Calculated properties

HSE run on Cs2AgSb in Cmcm finished: computed band gap = 1.74 eV
HSE run on CDyF2Sm in P3m1, #156 (remark: 4f levels left out) finished: computed band gap = 1.80 eV
r²SCAN run on AgNpZrS4 in Imma finished: computed band gap = 0.00 eV
HSE run on BiPt3O8 (bismuth platinum oxide) in P6_3mc, #186 finished: computed band gap = 0.00 eV
HSE run on Ra4YbMn3O12 (radium ytterbium manganese oxide) in R-3m, #166 finished: computed band gap = 0.23 eV
r²SCAN run on Y6AsN2S2 in C2/m finished: computed band gap = 0.00 eV
r2SCAN+U run on BCu2FeO5 in P1, #1 finished: computed band gap = 1.33 eV
r²SCAN run on MgZnGa in Amm2 finished: computed band gap = 0.00 eV